Calculated properties

amorphous InGaZnO_x (In/Ga/Zn molar ratio 3/2/1), Ga atom (bonded to 4 O; 3.06 Å from the defect) at an O vacancy with one H 2.3 Å away (charge -1; as H on metal; the missing O was bonded to 2 In and 2 Ga; the metals nearest to the vacant site are In at 1.8 Å, Ga at 2.2 Å, In at 2.4 Å, Ga at 2.4 Å and In at 2.8 Å) by r²SCAN (remark: such values missed their lab check; a learned potential made the glass; metals trap two of the electrons, and in HSE06 such forms are almost never as stable as charge +1) -> quadrupole coupling C_Q of ⁷¹Ga 23.6 MHz, field-gradient asymmetry η 0.64
pristine Si(001)(2×1), gain peak (mostly the Si-H stretch of SiH bonded to three Si) in the infrared difference spectrum (after less before, reacting groups only, field normal to the surface, 20 cm-1 line width) of the step SnH4(g) → SnH3* + H* (at neighbouring atoms of two dimers in one row (bare Si and bare Ge)), slab model with a cell area of 2.4 nm² by r2SCAN+rVV10 (remark: not checked against measurements; the product may have lower forms) -> infrared intensity gained (per cell, as that of one line of the same height) 10 km/mol
monoclinic ZrO₂, substitutional Ti impurity at the Zr site paired with a substitutional La impurity at the Zr site, charge 0, spin 1/2, about C1 symmetry, nucleus: O with 3 Zr at 2.05 to 2.18 Å, 2.71 Å from the atom with the most spin by HSE06 (remark: a lower, rearranged state exists) -> isotropic ¹⁷O hyperfine coupling a -3.27 MHz, axial ¹⁷O hyperfine coupling b (A∥ = a + 2b) -3.72 MHz, quadrupole coupling eQVzz/h of ¹⁷O -0.62 MHz, field-gradient asymmetry η 0.59, net spin on the atom (in its Voronoi cell) 0.020 electrons, net s spin on the atom (in its PAW sphere) 0.001 electrons
a-InZnO (In:Zn = 1:2), Zn atom (bonded to 4 O; 3.90 Å from the defect) at an O vacancy (charge 0; the missing O was bonded to 1 In and 2 Zn; nearest metals Zn at 1.6 Å, Zn at 1.6 Å, In at 1.9 Å, Zn at 3.3 Å and Zn at 3.4 Å) by r²SCAN (remark: not checked against measurements; a learned potential made the glass; with the core hole its sign may differ) -> initial-state Zn 1s binding-energy shift (relative to its element's mean in the defect-free film) -0.17 eV, initial-state Zn 1s binding-energy shift (relative to the same atom without the defect) -0.04 eV
reaction Ru(C6H6)(tmm)* → Ru(cyclo[CCHCHCHCHCH])(tmm)* + H* on Ru(0001) precovered with 10.1 H per nm², 1.59 nm² cell, tmm: trimethylenemethane by harmonic transition-state theory on optB88-vdW//rev-vdW-DF2 (remark: the same calculation in rev-vdW-DF2 missed its lab check on clean surfaces' barriers; the barrier may be too high, as the path starts above the reactants' lowest state; the search may have missed a lower arrangement of the layer; may be too fast, as any rise to the separated fragments isn't counted) -> log10 of the forward rate constant in s⁻¹ (200 °C) 6.5, log10 of the forward rate constant in s⁻¹ (300 °C) 7.6, log10 of the forward rate constant in s⁻¹ (400 °C) 8.4
the aqueous cleavage of the Si-Ge bond of SiH2(GeH3)-GeH3 (a cluster model of SiGe) by OH⁻, 4 further explicit waters, etchant at 1 mol/L, associative path by ωB97M-V/C-PCM//B3LYP-D4 (remark: this method missed its lab check; ωB97M-V's barriers for Ge and SiGe are far above those from measured etch rates) -> Gibbs energy barrier at 25 °C (largest rise from the reactants or any minimum reached first) 46.8 kJ/mol, log10 of the Eyring rate per bond in s⁻¹ (25 °C, 1 mol/L of etchant) 4.6
Ti_3 cluster on the clean RuAl(110) surface, most favorable adsorption geometry found, cluster unreacted with the surface by r2SCAN+rVV10 (remark: this method missed its lab check; the program warned about an electronic state; the slab's magnetism may be an artefact) -> binding energy per atom against isolated adatoms (positive if bound) -0.20 eV, energy to detach one atom as an isolated adatom -0.42 eV, energy per atom relative to the bulk metal -0.53 eV, binding energy per atom against free atoms (positive if bound) 5.40 eV
added Ni atom in a-GeSe, average of the lowest-energy sites of the cells by r²SCAN (remark: not checked against measurements; a learned potential made the glass; charge or spin leaves the guest in some cells; inside a band) -> transition level above valence band (+3/+2) -0.22 eV
monolayer TaOBrI in the NbOI₂ structure with alternating Br and I bridges and metal–metal dimers across the Br bridges, polar initial guess, then relaxed by PBEsol (remark: the same calculation in r2SCAN+rVV10 missed its lab check; it has no polar well) -> polar displacement of the metals along the metal-oxygen chain axis 0.000 Å
β-Si₃N₄ (space group #176), interstitial As atom, defect charge +2, spin magnetic moment 1 μ_B by r2SCAN + T-matrix (remark: not checked against measurements; the defect's scattering is probably a little low; a charged defect's resonance can depend on the cell's size; leaves out scattering by the defect's spin or reorientation; this method makes the pure crystal's conductivity far too high; rough, as an atom is too loosely held to be harmonic) -> lowest resonant phonon-scattering frequency (sharp or broad, from the scattering phase shifts) 1.6 THz
alpha-Al2O3 (space group R-3c), Ca on Al's site next to Zr on Al's site, charge -1, spin 1/2, about C3 symmetry, nucleus: Al with 6 O at 1.84 to 2.01 Å, 3.53 Å from the atom with the most spin, mean of 3 alike by r2SCAN on HSE06 geometries (remark: the isotropic part lacks core polarization) -> isotropic ²⁷Al hyperfine coupling a 3.46 MHz, axial ²⁷Al hyperfine coupling b (A∥ = a + 2b) 0.59 MHz
gas-phase loss of neutral pyridine from Pt(CO)₃(py) on electron-impact ionization, giving Pt(CO)₃⁺ and 2 outgoing electrons, py: pyridine by ωB97M-V//ωB97X-D3(BJ) (remark: not checked against measurements) -> thermochemical threshold energy at 0 K 8.69 eV
amorphous InGaZnO_x (In/Ga/Zn molar ratio 1/1/2), O atom (bonded to 1 In, 1 Ga and 1 Zn; 2.78 Å from the defect) at an O vacancy holding one H (charge +1; as H on metal; the missing O was bonded to 1 In, 1 Ga and 2 Zn; nearest metals Ga at 1.8 Å, Zn at 2.2 Å, In at 2.5 Å, Zn at 2.9 Å and Ga at 3.2 Å) by r²SCAN (remark: not checked against measurements; a learned potential made the glass; without the cell's charged background, about 0.2 eV higher per unit of positive charge; with the core hole its sign may differ) -> initial-state O 1s binding-energy shift (relative to its element's mean in the defect-free film) 0.01 eV, initial-state O 1s binding-energy shift (relative to the same atom without the defect) 0.11 eV
terminal O atom attached to only one Si near the a-SiO₂/monolayer MoS₂ heterointerface, depth in a-SiO₂ = 0.8 Å, relative to interface 2 by HSE06+D3(BJ) (remark: one site in one model; a metastable level; includes a wider rearrangement of the stack; this method missed its lab check) -> transition level above valence band of monolayer MoS2 (+1/0) 1.04 eV, transition level above valence band of monolayer MoS2 (0/-1) 0.68 eV
VN (space group P-6m2), Re migration by the vacancy mechanism, on V's site, paired with a vacancy of V by PBEsol on r2SCAN geometries (remark: the same calculation in r2SCAN missed its lab check) -> activation energy of diffusion at a fixed vacancy concentration 2.54 eV
gallium phosphide (GaP), P monovacancy paired with a substitutional Te impurity at the P site, minimum-energy configuration at every charge state by HSE06 (remark: not checked against measurements) -> change in formation energy at a hydrostatic volume change of -1.5% (charge +2, Fermi level at the valence band top) 93 meV, change in formation energy at a hydrostatic volume change of +1.5% (charge +2, Fermi level at the valence band top) -105 meV, change in formation energy at -2% biaxial strain in the (001) plane in the most favourable orientation (charge +2, Fermi level at the valence band top) 169 meV, change in formation energy at +2% biaxial strain in the (001) plane in the most favourable orientation (charge +2, Fermi level at the valence band top) 32 meV, change in formation energy at -1% strain under uniaxial stress along [110] in the most favourable orientation (charge +2, Fermi level at the valence band top) 78 meV, change in formation energy at +1% strain under uniaxial stress along [110] in the most favourable orientation (charge +2, Fermi level at the valence band top) -2 meV